DFT results

wurtzite AlN with Sr on 4.17% of the cation sites and Sn on 4.17% of the cation sites, stress-free, one quasi-random Al44Sr2Sn2N48 cell; r2SCAN+rVV10; average Born effective charge of Al perpendicular to the c axis 2.55 e; mean BEC of Al along c 2.70 e; average Born effective charge of Sr perpendicular to the c axis 2.31 e; mean BEC of Sr along c 2.29 e; average Born effective charge of Sn perpendicular to the c axis 3.18 e; mean BEC of Sn along c 3.51 e
wurtzite AlN containing 8.33 at.% gadolinium relative to total cations, (0001) film, +3% biaxial strain, one Al₄₄Gd₄N₄₈ SQS; r2SCAN+rVV10; average Born effective charge of Al perpendicular to the c axis 2.57 e; mean BEC of Al along c 2.75 e; average Born effective charge of Gd perpendicular to the c axis 3.13 e; mean BEC of Gd along c 3.47 e; average Born effective charge of N perpendicular to the c axis -2.62 e; mean BEC of N along c -2.81 e
wurtzite AlN containing 4.17 at.% gadolinium relative to total cations, fully relaxed, single Al₄₆Gd₂N₄₈ SQS; r2SCAN+rVV10; average Born effective charge of Al perpendicular to the c axis 2.55 e; mean BEC of Al along c 2.70 e; average Born effective charge of Gd perpendicular to the c axis 3.18 e; mean BEC of Gd along c 3.31 e; average Born effective charge of N perpendicular to the c axis -2.57 e; mean BEC of N along c -2.72 e
monoclinic (P21/c) ZrO₂ with Al on 3.12% and Sc on 3.12% of cation sites and compensating vacancies on 1.56% of O sites, fully relaxed, single Zr₃₀AlScO₆₃ SQS; r2SCAN+rVV10; mean Born dynamical charge of Al 3.34 e; mean Born dynamical charge of Zr 5.26 e; mean Born dynamical charge of Sc 3.98 e; mean Born dynamical charge of O -2.62 e